Simulation summary

SiGe (No. 194)
functional: DFT (PBE)
DOS within ~0.2 eV of EF: 0.353 states/eV per atom
mean Fermi velocity ⟨vF⟩: 11.78 10⁵ m/s
energy relative to wurtzite: 299.6 meV per atom

Mo2WSi6 (No. 21), +3% isotropic strain within the (010) plane
functional: PBE0
calculated band gap Eg: 1.18 eV

h-boron nitride, -1.6% strain applied along the [1-100] axis
functional: SCAN
CBM effective mass: 0.53 m0

Mg5ZnS6 (P4/mmm)
functional: MACE-MPA-0 (machine-learned potential)
Voigt–Reuss–Hill shear modulus: 46.95 GPa
isotropic Young's modulus in the Voigt–Reuss–Hill (VRH) scheme: 115.6 GPa
stiffness matrix element C11: 140.7 GPa
stiffness matrix element C12: 34.68 GPa
stiffness matrix element C13: 43.41 GPa
stiffness matrix element C33: 120.5 GPa